Computed values

## a free-standing (100) film of 6 cation layers cut from polar orthorhombic (Pca21) ZrO2, polar axis c, 1×2 cell, bare, doped with 1 Nb for Zr and 1 N for O per 51 Å² cell, dopants in the outermost cation layer
r2SCAN on r2SCAN+rVV10 geometries results
remark: the same calculation in r2SCAN+rVV10 missed its lab check; the doped film is only metastable with the dopants in the middle
segregation energy from the film's middle (negative if favorable): -0.686 eV per Nb